[r2SCAN+rVV10 with HSE06 band edges] RbAuBr4 (P21/c), Sr on Rb's site, in equilibrium with the phases into which the crystal would decompose (remark: further charges may be stable): formation energy at the VBM for charge state +1 = -0.84 eV
[r2SCAN with HSE06 band edges] O3-NaO2Rh, Rh antisite on the Na site, under the most favorable growth conditions for the defect (remark: further charges may be stable): formation energy at the VBM for charge state 0 = 2.35 eV
[r2SCAN with HSE06 band edges] delafossite AgInO2, native In interstitial, reservoirs: phases into which the host would decompose (remark: further charges may be stable): formation energy at the VBM for charge state +3 = 2.33 eV, formation energy at the VBM for charge state +2 = 2.27 eV, formation energy at the VBM for charge state +1 = 2.77 eV, formation energy at the VBM for charge state 0 = 4.33 eV
[r2SCAN with HSE06 band edges] GaAl3N4 (gallium aluminum nitride) (P-43m), native Al interstitial, under the most favorable growth conditions for the defect: formation energy at the VBM for charge state +3 = -1.12 eV